First-principles data

Within DFT-PBEsol, the GeSi2N4(0 1 0) surface (P21/m) (slab thickness = 6.0 Å) is found to have a specific surface energy of 2.52 J/m².
Iron-site zinc in HFeO2 (Pmn21) (on 1 of 8 sublattice sites) was studied in DFT-PBEsol, where its average DOS within approximately ±0.4 eV of the Fermi level equals 0.461 states/eV per atom, its spin polarization near the Fermi level equals -85.97 %, its total magnetization of the cell equals 8 μ_B and its maximum spin magnetic moment on a single atom equals 1.046 μ_B.
TaNbV2O10 (Pm) was studied in DFT-r2SCAN, where its D_calc equals 4.181 g/cm³, its mean distance to the closest neighbouring atom equals 1.780 angstrom, its cell parameter along the b axis equals 3.407 angstrom, its c lattice constant equals 12.20 angstrom, its angle between the a and c axes of the conventional cell equals 91.65 ° and its average distance between Ta and its 5 nearest neighbours equals 1.929 angstrom.
Within DFT-r2SCAN, Sc3Al2N5 (C2/m) is found to have a directionally averaged hole effective mass (harmonic mean) of 0.439 m₀.